{"compound": "amorphous SiO2 bearing 4.1 silicon-bound CH3 groups per square nanometer", "system": "Cl atom (bonded to Ta; Cl-Ta 2.25 Å) of intact adsorbed TaCl5, surface coverage 0.69 nm⁻²", "method": "HSE06 ΔSCF on r²SCAN+rVV10 geometries", "remark": "not checked against measurements; one small patch, and a learned potential made the glass", "ΔBE Cl 2p3/2 vs. gaseous TaCl5 reference averaged over 5 Cl atoms bonded to Ta [eV]": -1.07}
{"compound": "HCN_ad → CH_ad + N_ad on the (010) facet of ScSi terminated by both Sc and Si (axis lengths c < a < b)", "method": "RPBE//rev-vdW-DF2", "activation energy (Ea) relative to the adsorbed reactant state [eV]": 1.16, "apparent activation energy relative to the gas-phase reactant [eV]": -0.13}
{"compound": "bare Cu(100) surface", "system": "ordered monolayer of the sulfonic acid C10H5F17O3S (R-SO3H → RSO3* + ½ H2, R = 1H,1H,2H,2H-perfluorodecyl), areal density 3.16 nm⁻², 1-molecule supercell", "method": "BEEF-vdW on rev-vdW-DF2 geometries", "remark": "this kind of calculation missed its lab check; such changes were mostly too negative", "work function change upon coating [eV]": 0.13}
{"compound": "BP (F-43m) with Ge on 6.25% of the B sites (2.7×10²¹ cm⁻³)", "system": "periodic array of neutral dopants, at the undoped r2SCAN lattice, no spin-orbit coupling", "method": "TASK on r²SCAN geometries", "remark": "not checked against measurements", "Fermi level position above the CBM (pristine host, same electron density, compensating jellium) [eV]": 0.500}